Calculated properties

We ran PBE0-D3(BJ)/SMD//B3LYP-D4 on the aqueous cleavage of the Ga-Sb bond of GaCl2(H2O)-SbH2 (a cluster model of GaSb) by HBr (3 further explicit waters, etchant at 1 mol/L, its parts already together, a path on which the metal first binds the new group) (remark: this method missed its lab check; the metal has fewer neighbors than in many solids, so may react far more easily than its film; the metal may hold too few waters; ωB97M-V's barriers on metals are below measured ones) and found that its log10 of the Eyring rate per bond in s⁻¹ (25 °C, 1 mol/L of preassociated etchant) is 0.4.
We ran r²SCAN-D4/SMD//B3LYP-D4 on H3PO4-induced splitting of Si(OSiH3)(OH)2-OSiH3 (SiO2 model cluster) at its Si–O bond with H3O⁺ as co-reactant under aqueous conditions (associative mechanism, 3 additional explicit waters, preformed etchant complex at 1 mol/L) (remark: this method missed its lab check; the change with temperature is unreliable) and found that its log10 of the Eyring rate per bond in s⁻¹ (80 °C, 1 mol/L of preassociated etchant) is 0.1 and its log10 of the Eyring rate per bond in s⁻¹ (160 °C, 1 mol/L of preassociated etchant) is 0.4.
When the aqueous oxidation of the Si-Ge bond of Si(OH)3-GeH3 (a cluster model of SiGe) by H2O2 with HF (3 further explicit waters, etchant at 1 mol/L, its parts already together, multistep oxidation) is calculated with LC-ωPBE-D3(BJ)/SMD//B3LYP-D4 (remark: this method missed its lab check; the change with temperature is unreliable; ωB97M-V's barriers for Ge and SiGe are far above those from measured etch rates), the log10 of the Eyring rate per bond in s⁻¹ (80 °C, 1 mol/L of preassociated etchant) is -5.9.
We ran PBE0-D3(BJ)/SMD//B3LYP-D4 on Ge-Ge bond cleavage by F⁻ in the germanium cluster model Ge(GeH3)(OH)2-GeH3 in water (microsolvated by 2 extra waters, 1 mol/L etchant, associative route) (remark: this method missed its lab check; the change with temperature is unreliable; ωB97M-V's barriers for Ge and SiGe are far above those from measured etch rates) and found that its log10 of the Eyring rate per bond in s⁻¹ (80 °C, 1 mol/L of etchant) is -3.8.
When the aqueous oxidation of the Si-H bond of SiH(GeH3)2-H (a SiGe cluster model) by H2O2 with NH3 (3 extra explicit H2O, preassociated etchant at 1 mol/L, multistep oxidation) is calculated with LC-ωPBE-D3(BJ)/SMD//B3LYP-D4 (remark: this method missed its lab check; the change with temperature is unreliable), the log10 of the Eyring rate per bond in s⁻¹ (80 °C, 1 mol/L of preassociated etchant) is -9.2.
When the NH3-promoted aqueous-phase hydrolysis of the Si-O linkage in the Si(OSiH3)3-OH cluster representing SiO2 (microsolvated by 3 extra waters, 1 mol/L etchant, associative route) is calculated with PBE0-D3(BJ)/SMD//B3LYP-D4 (remark: this method missed its lab check; the change with temperature is unreliable), the log10 of the Eyring rate per bond in s⁻¹ (80 °C, 1 mol/L of etchant) is 1.5.
When Si-C bond cleavage of the SiF3-C6H5 cluster by F⁻ in aqueous solution (pristine or plasma-exposed low-k film model) (microsolvated by 3 extra waters, 1 mol/L etchant, associative route) is calculated with r²SCAN-D4/SMD//B3LYP-D4 (remark: this method missed its lab check; the change with temperature is unreliable), the log10 of the Eyring rate per bond in s⁻¹ (80 °C, 1 mol/L of etchant) is -1.9.
When the aqueous cleavage of the Si-O bond of Si(OH)3-OAs(OH)2 (a cluster model of arsenic-doped oxide) by HF with H3PO4 (associative mechanism, 3 additional explicit waters, preformed etchant complex at 1 mol/L) is calculated with LC-ωPBE-D3(BJ)/SMD//B3LYP-D4 (remark: this method missed its lab check; the change with temperature is unreliable), the log10 of the Eyring rate per bond in s⁻¹ (80 °C, 1 mol/L of preassociated etchant) is 3.4 and the log10 of the Eyring rate per bond in s⁻¹ (160 °C, 1 mol/L of preassociated etchant) is 2.9.
When HF-induced splitting of Sn(OH)3-OSn(OH)3 (SnO2 model cluster) at its Sn–O bond under aqueous conditions (6 additional explicit water molecules, 1 M etchant, pathway in which the metal first binds the incoming group) is calculated with ωB97M-V/C-PCM//B3LYP-D4 (remark: this method missed its lab check; the change with temperature is unreliable; the vibrations don't confirm a saddle; the metal has fewer neighbors than in many solids, so may react far more easily than its film; the metal may hold too few waters; ωB97M-V's barriers on metals are below measured ones; forms with a further bridge, which can be much lower, were left out), the log10 of the Eyring rate per bond in s⁻¹ (80 °C, 1 mol/L of etchant) is 4.0.
We ran ωB97M-V/C-PCM//B3LYP-D4 on the breaking of the Ti-O bond in a cluster model of TiO2, Ti(OH)3-OTi(OH)3, on reaction with HF2⁻ in the aqueous phase (4 additional explicit water molecules, 1 M etchant, pathway in which the metal first binds the incoming group) (remark: this method missed its lab check; the change with temperature is unreliable; the metal has fewer neighbors than in many solids, so may react far more easily than its film; the metal may hold too few waters; ωB97M-V's barriers on metals are below measured ones; forms with a further bridge, which can be much lower, were left out) and found that its log10 of the Eyring rate per bond in s⁻¹ (80 °C, 1 mol/L of etchant) is 6.6.
When F⁻-induced In–N bond scission in the InN model cluster In(OH)F(H2O)-NHIn(OH)2(H2O) in water (3 additional explicit water molecules, 1 M etchant, pathway in which the metal first binds the incoming group) is calculated with r²SCAN-D4/SMD//B3LYP-D4 (remark: this method missed its lab check; the change with temperature is unreliable; the metal has fewer neighbors than in many solids, so may react far more easily than its film; the metal may hold too few waters; ωB97M-V's barriers on metals are below measured ones; forms with a further bridge, which can be much lower, were left out), the log10 of the Eyring rate per bond in s⁻¹ (80 °C, 1 mol/L of etchant) is 2.8.
When the aqueous oxidation of the Ge-Ge bond of GeH2(GeH3)-GeH3 (a cluster model of germanium) by H2O2 (1 further explicit water, etchant at 1 mol/L, one-step oxidation) is calculated with PBE0-D3(BJ)/SMD//B3LYP-D4 (remark: this method missed its lab check; the change with temperature is unreliable; another saddle is lower in this method; ωB97M-V's barriers for Ge and SiGe are far above those from measured etch rates), the log10 of the Eyring rate per bond in s⁻¹ (80 °C, 1 mol/L of etchant) is -14.5.
When HF-induced splitting of Ge(SiH3)(OH)2-SiH3 (SiGe model cluster) at its Ge–Si bond under aqueous conditions (no additional explicit H2O molecules, 1 mol/L etchant, direct route without an adduct) is calculated with DLPNO-CCSD(T)/CBS//B3LYP-D4 plus ωB97M-V/SMD solvation (remark: this method missed its lab check; the change with temperature is unreliable; ωB97M-V's barriers for Ge and SiGe are far above those from measured etch rates), the log10 of the Eyring rate per bond in s⁻¹ (80 °C, 1 mol/L of etchant) is -16.3.
We ran PBE0-D3(BJ)/SMD//B3LYP-D4 on the aqueous H2O2 etch step on an oxidized Mo nitride surface (cluster MoO2(OH)-NHMoO2OH, Mo-N bond broken, O-O bond kept) (3 additional explicit water molecules, 1 M etchant, pathway in which the metal first binds the incoming group) (remark: this method missed its lab check; the change with temperature is unreliable; the metal has fewer neighbors than in many solids, so may react far more easily than its film; the metal may hold too few waters; ωB97M-V's barriers on metals are below measured ones; forms with a further bridge, which can be much lower, were left out) and found that its log10 of the Eyring rate per bond in s⁻¹ (80 °C, 1 mol/L of etchant) is 9.9.
We ran PBE0-D3(BJ)/SMD//B3LYP-D4 on the oxidative attack of aqueous ClO⁻ on the Ge–Si bond of the GeH2(OH)–SiH3 cluster model of SiGe (microsolvated by 3 additional H2O, c(etchant) = 1 mol/L, oxidation in multiple steps) (remark: this method missed its lab check; the change with temperature is unreliable; only the oxidant's O transfer was searched, and its Cl transfer may be much faster; ωB97M-V's barriers for Ge and SiGe are far above those from measured etch rates) and found that its log10 of the Eyring rate per bond in s⁻¹ (80 °C, 1 mol/L of etchant) is 4.2.
When the breaking of the Al-O bond in a cluster model of Al2O3, AlCl2(H2O)-OAl(OH)2(H2O), on reaction with OH⁻ in the aqueous phase (3 more waters included explicitly, 1 mol dm⁻³ etchant, proceeds by hydrolysis) is calculated with LC-ωPBE-D3(BJ)/SMD//B3LYP-D4 (remark: this method missed its lab check; the change with temperature is unreliable; the metal has fewer neighbors than in many solids, so may react far more easily than its film; the metal may hold too few waters; ωB97M-V's barriers on metals are below measured ones; forms with a further bridge, which can be much lower, were left out), the log10 of the Eyring rate per bond in s⁻¹ (80 °C, 1 mol/L of etchant) is 9.3.